Relaxed structures from a DFT study of S on As's site at the Al core of the 90° Shockley partial in AlAs (F-43m)

They can include metastable forms and reference structures, such as a clean host or a free molecule. Learned potentials proposed many of the starting structures, and made any amorphous part.

The defect in the dipole's cell (Al288As287S, charge +1), relaxed in r2SCAN:
576
Lattice="19.6482 -19.728 0.0167 22.0094 19.728 -0.0284 0 0 16.0645" pbc="T T T"
Al 22.734 -16.023 0.012
As 15.68 -13.555 0.01
Al 18.007 -12.731 0.01
As 10.99 -10.263 0.023
As 17.977 -10.266 0.007
Al 20.302 -9.45 0.006
As 20.342 -6.987 0.006
As 27.229 -7.003 0.002
Al 22.661 -6.162 0.003
Al 29.538 -6.221 0.023
Al 8.61 -6.127 0.017
As 29.605 -3.753 0.019
As 36.276 -3.798 -0.007
As 8.514 -3.67 0.017
As 22.796 -3.698 0
Al 3.811 -2.865 0.01
Al 18.219 -2.876 -0.001
Al 1.098 0.418 0.013
Al 7.934 0.4 0.041
As 35.473 2.833 0.01
As 21.19 2.873 -0.005
Al 23.524 3.716 -0.007
Al 37.8 3.711 -0.014
Al 16.666 3.76 0.002
As 30.652 6.119 0.039
As 16.729 6.188 0.008
As 23.635 6.172 -0.001
Al 19.047 6.99 0.001
Al 25.967 6.99 0.005
Al 32.99 6.975 0.005
As 12.156 9.422 -0.009
As 19.058 9.441 0.007
As 26 9.453 0.001
Al 14.457 10.219 0.029
Al 21.363 10.277 -0.003
Al 28.327 10.28 0.012
As 21.32 12.737 -0.007
As 28.298 12.746 -0.005
Al 16.72 13.482 -0.002
Al 23.629 13.565 -0.011
As 23.509 16.025 -0.024
Al 18.883 16.829 -0.023
As 3.435 -0.418 0.071
Al 30.636 3.637 0.1
As 14.429 12.662 0.075
Al 31.921 -3.021 0.232
Al 13.956 0.636 0.245
As 32.476 -0.613 0.745
Al 11.633 0.636 1.363
As 34.778 -0.618 1.751
As 12.258 -3.578 1.856
As 28.853 -0.476 1.943
Al 24.378 0.427 1.935
As 10.98 2.958 1.902
As 16.977 -16.842 2.013
Al 19.292 -16.012 2.018
As 19.173 -13.555 2.016
As 26.063 -13.526 1.991
Al 14.48 -12.758 2.02
Al 21.485 -12.736 2.014
As 14.476 -10.275 2.014
As 21.451 -10.276 2.012
As 28.335 -10.276 1.998
Al 30.65 -9.527 2.012
Al 9.829 -9.398 2.035
Al 16.813 -9.445 2.017
Al 23.757 -9.449 2.012
As 30.643 -7.094 2.017
As 16.856 -6.973 2.019
As 23.789 -6.992 2.01
As 9.841 -6.905 2.023
Al 19.196 -6.162 2.015
Al 26.098 -6.187 2.007
Al 12.192 -6.065 1.952
As 5.028 -3.67 2.026
As 19.335 -3.697 2.019
As 26.198 -3.724 2.001
Al 35.149 -3.05 2.018
Al 21.676 -2.863 2.004
Al 28.504 -2.936 2.018
Al 14.696 -2.813 1.975
As 15.269 -0.398 2.042
As 22.028 -0.412 1.987
Al 17.556 0.396 2.027
Al 39.319 0.434 1.969
As 4.229 2.869 1.999
As 17.732 2.863 1.998
As 24.692 2.878 1.991
Al 34.198 3.59 2.021
Al 20.055 3.708 1.995
Al 27.06 3.683 2.003
Al 6.489 3.755 1.964
Al 13.236 3.794 1.984
As 34.149 6.086 2.003
As 13.313 6.215 1.985
As 20.174 6.163 2.01
As 27.141 6.151 2.009
Al 8.706 7.014 1.96
Al 15.613 6.999 2.027
Al 22.488 7 2.007
As 15.613 9.435 2.033
As 22.52 9.461 2.007
As 29.515 9.45 2.021
Al 17.911 10.254 2.017
Al 24.839 10.29 2.007
As 17.867 12.706 2.016
As 24.809 12.754 2
Al 20.157 13.547 2.002
Al 27.131 13.593 2.005
As 20.036 16.006 1.987
Al 22.324 16.85 1.983
As 21.987 19.304 1.984
Al 32.933 -6.31 2.125
Al 7.353 -2.794 2.059
Al 4.64 0.423 2.054
Al 29.487 6.965 2.051
As 7.022 -0.345 2.178
As 31.765 2.784 2.155
As 32.89 -3.874 2.267
Al 31.081 0.413 2.479
As 11.802 -0.384 3.66
Al 11.197 -2.762 3.921
As 38.114 -0.423 3.919
Al 27.705 0.415 3.899
Al 35.737 0.419 3.888
As 14.338 2.855 3.946
As 20.443 -16.85 4.024
Al 22.745 -16.023 4.027
As 15.678 -13.563 4.023
As 22.629 -13.567 4.022
Al 18.006 -12.737 4.023
Al 24.926 -12.743 4.017
As 10.992 -10.272 4.035
As 17.98 -10.273 4.021
As 24.884 -10.291 4.017
Al 20.303 -9.455 4.02
Al 27.186 -9.496 4.011
Al 13.317 -9.399 4.014
As 27.185 -7.057 4.016
As 20.344 -6.993 4.018
As 13.338 -6.908 3.993
Al 29.5 -6.344 4.025
Al 22.66 -6.164 4.016
Al 15.695 -6.115 4.022
Al 8.684 -6.008 4.034
As 29.492 -3.924 4.009
As 36.283 -3.775 4.048
As 22.789 -3.703 4.012
As 15.799 -3.64 4.029
As 8.713 -3.489 4.037
Al 3.791 -2.872 4.025
Al 18.188 -2.854 4.022
Al 25.107 -2.88 4.006
As 3.442 -0.421 4.017
As 25.404 -0.423 3.977
Al 1.121 0.424 3.998
Al 14.095 0.381 4.037
Al 20.923 0.421 4.024
As 28.212 2.84 4.033
As 21.193 2.876 4.002
As 35.452 2.861 4.009
As 7.577 3.009 3.991
Al 16.63 3.697 4.017
Al 23.53 3.712 3.998
Al 37.796 3.704 3.987
Al 9.871 3.794 3.96
As 9.86 6.233 3.958
As 16.727 6.15 4.025
As 23.647 6.175 4.01
Al 12.16 6.998 4.005
Al 19.031 6.978 4.02
Al 25.978 7.003 4.013
Al 32.991 6.964 4.019
As 12.156 9.436 4.01
As 19.056 9.431 4.02
As 26.022 9.475 4.012
Al 21.358 10.271 4.016
Al 28.354 10.322 4.021
As 21.315 12.73 4.01
As 28.36 12.809 4.007
Al 16.722 13.497 4.033
Al 23.622 13.559 4.006
As 23.496 16.017 3.993
Al 18.88 16.851 3.986
As 18.579 -0.41 4.078
As 30.648 6.112 4.082
Al 14.464 10.207 4.05
As 14.447 12.641 4.091
Al 30.622 3.63 4.151
Al 31.702 -3.047 4.27
Al 8.043 0.606 4.271
As 31.189 -0.627 4.804
Al 10.366 0.599 5.375
As 28.877 -0.622 5.781
As 34.805 -0.482 5.927
Al 39.3 0.423 5.937
As 10.985 2.93 5.936
As 16.959 -16.85 6.025
Al 19.281 -16.022 6.032
As 19.165 -13.562 6.034
As 26.066 -13.528 6.036
Al 14.514 -12.719 6.031
Al 21.48 -12.744 6.032
As 21.443 -10.284 6.031
As 28.34 -10.28 6.018
As 14.492 -10.248 6.019
Al 23.75 -9.46 6.024
Al 30.651 -9.515 6.041
Al 9.829 -9.401 6.042
Al 16.825 -9.433 6.026
As 16.866 -6.968 6.018
As 23.774 -7.005 6.027
As 9.841 -6.908 6.038
Al 19.203 -6.159 6.024
Al 26.084 -6.217 6.027
Al 12.188 -6.059 6.019
As 26.158 -3.764 6.024
As 5.007 -3.7 6.024
As 19.34 -3.7 6.02
As 12.247 -3.567 6.017
Al 28.468 -3.044 6.007
Al 21.679 -2.865 6.021
Al 35.125 -2.947 6.038
Al 7.32 -2.809 6.03
As 22.039 -0.416 6.025
Al 24.357 0.441 6.003
As 4.224 2.876 6.023
As 17.746 2.864 6.021
As 24.672 2.89 6.015
Al 13.265 3.728 5.976
Al 20.062 3.697 6.016
Al 27.028 3.706 6.017
Al 6.497 3.752 6.028
As 13.297 6.175 6
As 20.175 6.158 6.024
As 27.132 6.169 6.028
As 34.196 6.164 6.026
Al 8.716 7.005 5.983
Al 15.597 6.976 6.035
Al 22.488 6.992 6.019
As 22.52 9.453 6.021
As 29.51 9.466 6.036
Al 17.911 10.24 6.029
Al 24.838 10.279 6.02
As 17.877 12.689 6.029
As 24.801 12.74 6.012
Al 20.16 13.554 6.016
Al 27.121 13.572 6.01
As 20.037 16.017 5.997
Al 22.327 16.858 5.999
As 22.003 19.317 5.974
As 30.644 -7.076 6.051
Al 32.942 -6.303 6.111
Al 14.66 -2.794 6.062
As 6.748 -0.41 6.103
Al 4.474 0.414 6.063
Al 17.38 0.417 6.073
Al 34.275 3.7 6.052
Al 29.475 6.987 6.065
As 15.611 9.419 6.053
As 32.908 -3.863 6.198
As 14.995 -0.346 6.183
As 31.942 2.835 6.175
Al 32.594 0.456 6.49
As 10.223 -0.407 7.674
Al 10.835 -2.787 7.934
Al 27.943 0.421 7.915
Al 35.961 0.399 7.888
As 20.439 -16.852 8.041
Al 22.74 -16.023 8.045
As 15.68 -13.554 8.043
As 22.636 -13.562 8.04
Al 18.007 -12.728 8.043
Al 24.925 -12.704 8.032
As 17.976 -10.262 8.04
As 24.9 -10.254 8.033
Al 27.21 -9.462 8.028
Al 13.324 -9.424 8.031
Al 20.301 -9.448 8.038
As 20.339 -6.984 8.039
As 27.231 -7.007 8.035
As 13.366 -6.949 8.007
Al 22.659 -6.16 8.035
Al 8.61 -6.125 8.049
Al 15.716 -6.144 8.032
As 36.277 -3.798 8.025
As 8.517 -3.668 8.049
As 15.85 -3.686 8.028
As 22.792 -3.695 8.033
Al 3.814 -2.862 8.042
Al 18.211 -2.869 8.033
Al 25.116 -2.864 8.024
As 18.585 -0.426 8.025
As 25.56 -0.417 7.953
As 38.263 -0.434 7.975
Al 1.1 0.419 8.046
Al 20.903 0.425 8.014
As 35.474 2.834 8.042
As 7.634 2.876 8.011
As 21.196 2.877 8.027
As 28.238 2.861 8.005
As 14.406 3.012 8.015
Al 23.525 3.717 8.025
Al 37.8 3.712 8.018
Al 9.886 3.763 7.954
Al 16.688 3.761 8.031
As 9.858 6.205 7.984
As 16.759 6.2 8.04
As 23.637 6.174 8.032
Al 12.16 6.978 8.011
Al 19.055 7.007 8.033
Al 25.967 6.991 8.038
Al 32.989 6.976 8.037
As 12.158 9.416 8.022
As 19.069 9.456 8.039
As 26.001 9.454 8.033
Al 21.37 10.286 8.029
Al 28.328 10.281 8.045
As 21.324 12.744 8.025
As 28.299 12.747 8.027
Al 16.72 13.482 8.03
Al 23.632 13.57 8.021
As 23.512 16.028 8.008
Al 18.883 16.83 8.01
As 10.989 -10.263 8.055
Al 29.541 -6.227 8.055
As 29.606 -3.758 8.051
As 3.438 -0.415 8.104
Al 7.931 0.401 8.069
Al 30.633 3.637 8.132
As 30.651 6.119 8.071
Al 14.457 10.217 8.061
As 14.43 12.662 8.107
Al 31.921 -3.023 8.264
Al 13.976 0.613 8.28
As 32.476 -0.613 8.777
Al 11.652 0.597 9.386
As 34.777 -0.618 9.783
As 12.258 -3.576 9.888
As 16.978 -16.841 10.045
Al 19.293 -16.012 10.049
As 19.174 -13.554 10.047
As 26.069 -13.528 10.025
Al 21.486 -12.736 10.045
As 14.475 -10.273 10.046
As 21.452 -10.276 10.043
As 28.34 -10.285 10.032
Al 30.655 -9.537 10.046
Al 23.758 -9.45 10.042
As 23.79 -6.992 10.04
Al 19.193 -6.158 10.048
Al 26.098 -6.187 10.038
Al 12.191 -6.061 9.984
As 26.198 -3.724 10.032
Al 21.671 -2.859 10.038
Al 28.504 -2.937 10.048
Al 14.698 -2.815 10.019
As 28.852 -0.477 9.974
As 22.024 -0.408 10.02
Al 24.375 0.429 9.968
Al 39.32 0.434 10.002
As 4.236 2.87 10.034
As 10.976 2.924 9.956
As 17.77 2.869 10.037
As 24.687 2.88 10.028
Al 20.072 3.709 10.04
Al 27.057 3.683 10.037
Al 6.5 3.753 9.999
Al 13.233 3.796 10.005
As 34.149 6.086 10.035
As 13.301 6.227 10.039
As 20.181 6.166 10.041
As 27.141 6.152 10.042
Al 8.717 7.003 9.992
Al 15.607 6.992 10.043
Al 22.491 7.003 10.04
As 22.523 9.464 10.04
Al 17.91 10.256 10.047
Al 24.841 10.292 10.04
As 17.868 12.707 10.049
As 24.811 12.756 10.033
Al 20.158 13.549 10.034
Al 27.132 13.595 10.037
As 20.037 16.007 10.019
Al 22.325 16.851 10.015
As 21.988 19.305 10.017
Al 14.479 -12.757 10.052
Al 9.829 -9.398 10.067
Al 16.811 -9.44 10.051
As 30.645 -7.101 10.051
As 16.853 -6.967 10.056
As 9.841 -6.905 10.055
As 5.031 -3.669 10.058
As 19.33 -3.693 10.053
Al 35.149 -3.05 10.051
Al 7.357 -2.792 10.091
As 15.275 -0.418 10.094
Al 4.645 0.423 10.088
Al 17.549 0.409 10.063
Al 34.198 3.59 10.053
Al 29.487 6.965 10.083
As 15.614 9.432 10.064
As 29.515 9.45 10.054
Al 32.933 -6.312 10.157
As 7.028 -0.343 10.212
As 31.764 2.784 10.187
As 32.891 -3.875 10.3
Al 31.081 0.413 10.51
As 11.796 -0.394 11.704
Al 27.705 0.415 11.93
Al 35.737 0.419 11.919
Al 24.927 -12.743 12.046
As 24.884 -10.292 12.048
Al 27.186 -9.496 12.039
Al 13.317 -9.398 12.047
As 27.185 -7.057 12.047
As 20.344 -6.993 12.049
As 13.337 -6.906 12.025
Al 22.66 -6.164 12.046
As 29.492 -3.924 12.04
As 22.789 -3.704 12.041
Al 25.107 -2.88 12.037
Al 11.197 -2.769 11.958
As 25.405 -0.423 12.008
As 38.113 -0.424 11.951
Al 1.124 0.424 12.031
As 14.335 2.859 12.015
As 35.452 2.861 12.041
As 7.583 3.014 12.038
Al 16.628 3.697 12.028
Al 23.529 3.712 12.041
Al 37.796 3.704 12.018
Al 9.887 3.774 11.99
As 9.863 6.219 11.999
As 16.726 6.151 12.049
As 23.647 6.175 12.044
Al 12.157 6.998 12.042
Al 19.031 6.978 12.044
Al 25.978 7.003 12.047
As 26.022 9.475 12.045
Al 21.358 10.271 12.047
As 21.315 12.73 12.042
As 28.36 12.808 12.04
Al 23.622 13.56 12.038
As 23.497 16.017 12.025
Al 18.88 16.851 12.018
As 20.444 -16.85 12.056
Al 22.746 -16.024 12.059
As 15.678 -13.563 12.054
As 22.63 -13.568 12.053
Al 18.006 -12.737 12.054
As 10.992 -10.272 12.067
As 17.98 -10.274 12.052
Al 20.303 -9.455 12.05
Al 29.5 -6.345 12.055
Al 15.694 -6.111 12.064
Al 8.684 -6.009 12.066
As 36.283 -3.775 12.081
As 15.795 -3.635 12.079
As 8.713 -3.492 12.07
Al 3.792 -2.872 12.056
Al 18.185 -2.852 12.058
As 3.445 -0.42 12.05
As 18.581 -0.408 12.112
Al 14.086 0.385 12.061
Al 20.924 0.422 12.061
As 28.212 2.84 12.065
As 21.192 2.877 12.054
As 30.648 6.112 12.114
Al 32.991 6.964 12.051
As 12.155 9.435 12.057
As 19.055 9.431 12.05
Al 14.464 10.206 12.078
Al 28.354 10.321 12.054
As 14.447 12.64 12.124
Al 16.721 13.496 12.065
Al 30.622 3.63 12.183
Al 31.702 -3.047 12.302
Al 8.044 0.611 12.306
As 31.189 -0.627 12.835
Al 10.367 0.582 13.415
As 28.878 -0.622 13.812
As 28.337 -10.276 14.049
Al 28.467 -3.043 14.038
As 34.805 -0.482 13.959
Al 24.362 0.439 14.036
Al 39.299 0.422 13.968
As 11.003 2.914 13.998
Al 13.262 3.736 14.003
Al 8.709 7.01 14.008
As 24.799 12.739 14.044
Al 20.159 13.553 14.048
Al 27.12 13.571 14.042
As 20.036 16.015 14.03
Al 22.326 16.857 14.031
As 22.003 19.316 14.005
As 16.958 -16.851 14.057
Al 19.28 -16.023 14.062
As 19.165 -13.563 14.064
As 26.061 -13.525 14.07
Al 14.514 -12.72 14.063
Al 21.479 -12.744 14.063
As 21.443 -10.284 14.061
As 14.492 -10.249 14.051
Al 23.749 -9.46 14.054
Al 30.645 -9.507 14.075
Al 9.83 -9.402 14.074
Al 16.826 -9.437 14.059
As 30.642 -7.07 14.085
As 16.869 -6.972 14.053
As 23.774 -7.005 14.057
As 9.841 -6.909 14.071
Al 32.942 -6.302 14.143
Al 19.205 -6.162 14.056
Al 26.084 -6.217 14.057
Al 12.189 -6.063 14.054
As 26.159 -3.764 14.054
As 5.005 -3.702 14.056
As 19.344 -3.703 14.051
As 12.245 -3.57 14.056
Al 21.683 -2.868 14.053
Al 35.125 -2.946 14.07
Al 7.319 -2.813 14.06
Al 14.651 -2.782 14.111
As 6.754 -0.412 14.139
As 22.045 -0.42 14.058
Al 4.477 0.413 14.097
Al 17.389 0.41 14.106
As 4.22 2.874 14.057
As 17.704 2.864 14.063
As 24.677 2.888 14.052
Al 20.044 3.699 14.061
Al 27.032 3.706 14.051
Al 34.275 3.7 14.084
Al 6.489 3.755 14.063
As 13.305 6.168 14.056
As 20.167 6.156 14.054
As 27.133 6.169 14.061
As 34.197 6.164 14.058
Al 15.602 6.981 14.053
Al 22.485 6.99 14.052
Al 29.476 6.987 14.098
As 15.609 9.421 14.085
As 22.516 9.45 14.053
As 29.511 9.465 14.068
Al 17.911 10.238 14.059
Al 24.836 10.277 14.052
As 17.876 12.687 14.061
As 32.908 -3.862 14.23
As 14.99 -0.31 14.227
As 31.943 2.835 14.206
Al 32.594 0.456 14.522
As 10.233 -0.41 15.721
Al 27.946 0.42 15.948
Al 35.961 0.399 15.919
As 13.367 -6.952 16.04
Al 10.832 -2.796 15.972
As 25.564 -0.419 15.986
As 38.263 -0.434 16.007
Al 20.911 0.419 16.045
As 7.63 2.875 16.044
As 28.243 2.86 16.037
Al 9.869 3.784 15.976
As 9.848 6.22 16.014
Al 12.149 6.989 16.046
As 20.434 -16.853 16.073
As 22.631 -13.561 16.072
Al 24.919 -12.7 16.064
As 24.896 -10.251 16.065
Al 27.205 -9.457 16.058
Al 13.325 -9.427 16.064
Al 15.717 -6.147 16.063
As 15.854 -3.685 16.059
Al 25.119 -2.866 16.056
As 18.593 -0.431 16.056
S 14.399 3.049 16.055
